Calculated properties

Calculations on Zr8CN7 in P-1 with GGA-PBEsol yield a density of states within about 0.4 eV of the Fermi energy of 0.312 states/eV per atom.
With GGA-PBEsol, we obtain for a (100)-cut slab of InGaO₃ (thickness ≈ 13 Å, indices referred to the ordered cell, Al substituted for the outermost In) an electron affinity χ of 4.64 eV.